DFT results

methylated amorphous SiO2 with 2.8 × 10¹⁴ Si-CH3/cm² and 1.4 × 10¹⁴ OH/cm² (SiOCH model), reaction C4H12NSi* + H2 → C4H13NSi + H* at a full inhibitor layer of bis(dimethylamino)dimethylsilane (bound by SiMe2(NMe2)2 + H* → SiC4H12N* + C2H7N; 0.7 per nm²), simulation cell cross-section 1.45 nm² by r2SCAN+rVV10 (remark: one patch of a glass that a learned potential made; the slab may have a lower form) => Bader net atomic charge of the reacting O at the saddle point -1.55 e, Bader net atomic charge of the reacting Si at the saddle point 2.99 e
hexafluoroacetylacetone (enol) adsorbed on bare amorphous InGaZnO4, molecular adsorbate, areal density 0.86 nm⁻² by ωB97M-V//r2SCAN+rVV10 (remark: not checked against measurements; one small patch, and a learned potential made the glass; at best metastable, as a reacted form is lower in r2SCAN+rVV10; a bond of the surface opens) => Ead (negative values indicate attraction to the surface) -2.32 eV